First-principles data

zincblende GaAs (space group F-43m), pair made of a gallium antisite on the arsenic site and silicon replacing arsenic (Ga(As)–Si(As)), most stable configuration of each charge state by HSE06 hybrid DFT (remark: the spin is unsure) -> trap level Et − Ev (1+/0) 0.10 eV, ∂(ε(+1/0) − E_VBM)/∂P -12 meV/GPa, pressure coefficient of the depth of the (+1/0) charge transition level below the conduction band edge 129 meV/GPa